Calculations on adsorbed MoO(HCl)NCl3 on β-phase Mo2N(001) with a mixed Mo–N termination with rev-vdW-DF2 (remark: this method missed its lab check; some starts fell apart, so it may be short-lived) yield a formation energy with Mo(s), HCl(g), NH3(g), H2O(g) and H2(g) as reference species of -5.49 eV.
Calculations on the reaction O(surface) + F2(g) → 2 F(surface) + 1/2 O2(g) on initially clean m-HfO2(-111) after O → 2 F exchange at 3.1 O sites per nm² (1.31 nm² slab cell) with HSE06//r2SCAN+rVV10 (remark: not checked against measurements) yield a mean ΔE_rxn from zero up to this coverage of -5.28 eV.
Calculations on the reaction Co(iPr-amd)* → Co* + iPr-amd* on Co(0001) (iPr-amd: N,N'-diisopropylacetamidinate) with harmonic transition-state theory on RPBE//rev-vdW-DF2 yield a log10 of the rate constant of the forward reaction in s⁻¹ at 200 °C of 3.7, a log10 of the rate constant of the forward reaction in s⁻¹ at 300 °C of 5.3, a log10 of the rate constant of the forward reaction in s⁻¹ at 400 °C of 6.4 and a 300 °C reverse rate constant per site at unit coverages, log10(k/s⁻¹) of 6.5.
Calculations on the first-formed intermediate of the aqueous etch step in which H2O, with the help of NH3, breaks the Si-N bond of Si(NH2)2(OH)-NHSiH3 (a cluster representing silicon nitride) (3 further explicit waters, etchant at 1 mol/L, associative path; at this point: adduct) with ωB97M-V/SMD//B3LYP-D4 yield a WBI of the Si–N bond to the leaving group of 0.72, an IAO charge on the central Si atom of 1.74 e and an IAO-derived partial atomic charge on the N being displaced of -1.18 e.
With optB88-vdW//r2SCAN+rVV10, we obtain for TiCl4 adsorbed on a full inhibitor layer of butanethiol (bound by BuSH + OH* → C4H9S* + H2O; 2.7 per nm²), less one molecule per cell, on amorphous TiO2 film surface with an areal OH density of 4.1/nm² (in-plane cell area 1.46 nm²) (remark: not checked against measurements; one patch of a glass that a learned potential made) a molecular adsorption energy, E(surface + molecule) − E(surface) − E(molecule) of -1.44 eV.
With r2SCAN+rVV10, we obtain for vacancy-compensated P42/nmc HfO2 with 12.5 cation% Al and 3.12% of the O sites empty (dopants filling adjacent cation layers in sequence, layer normal along c of the polar phase) (relaxed lattice, Hf28Al4O62 simulation cell) (remark: the tetragonal cell is distorted, and is tetragonal only on average) an effective coordination of Al atoms of 4.5, a d_mean(Al), bond length of 1.823 Å, an effective coordination of Hf atoms of 6.4, a d_mean(Hf), bond length of 2.120 Å, an effective coordination of O atoms of 3.0 and a d_mean(O), bond length of 2.068 Å.
With binary-encounter-Bethe (BEB) theory on Hartree-Fock orbitals with an ωB97M-V threshold, we obtain for gaseous SbH2I (name: dihydridoiodoantimony) (remark: not checked against measurements) a σ_ion (total, electron impact, 10 eV) of 0.220 Å², a σ_ion (total, electron impact, 12 eV) of 1.34 Å², a σ_ion (total, electron impact, 15 eV) of 3.50 Å², a σ_ion (total, electron impact, 20 eV) of 6.35 Å², a σ_ion (total, electron impact, 30 eV) of 9.47 Å² and a σ_ion (total, electron impact, 50 eV) of 11.0 Å².
With RPBE, we obtain for pseudomorphic Os on Re(0001) (remark: the same calculation in r2SCAN+rVV10 missed its lab check on wetting) a wetting energy per atom for monolayer 1 (relative to unstrained bulk metal, negative if wetting is favorable) of -0.17 eV, an incremental formation energy per atom of layer 2 vs. unstrained bulk metal of 0.24 eV, an incremental formation energy per atom of layer 3 vs. unstrained bulk metal of -0.01 eV, a difference in surface energy between the 1 ML-covered and clean substrate, film atoms referenced to the bulk metal of -0.41 J m-2, a binding energy per atom of the first monolayer relative to free atoms (positive = bound) of 7.77 eV and an overlayer-to-subsurface energy difference per atom, E_sub − E_surf, for the first ML capped by one substrate layer of 0.12 eV.